CuGa2O(SeO3)3 (Pmna) | r2SCAN+U | enthalpy of formation -1.28 eV per atom